Simulation summary

[GGA-PBEsol] FeNi4Pt4Ru (P4mm, No. 99): cell volume per atom = 12.8 A^3/atom
[r²SCAN] Hg4Mg3Se2Te5 (R3m, No. 160), +1.6% uniaxial strain along [0001], other dimensions held: strain energy = 1.726 meV per atom, axial stress under uniaxial loading (tensile positive) = 1.075 GPa
[MS2] CsCl-type AlIr (remark: doubtful: the average over energy may be far from the value at the Fermi level itself, and can even change the other way): average DOS within approximately ±0.2 eV of the Fermi level = 0.281 states/eV per atom
[GGA-PBEsol] GeMnN2 (P6_3/mmc, No. 194): lowest Γ-point phonon frequency excluding acoustic modes (imaginary reported as negative) = 62.48 cm⁻¹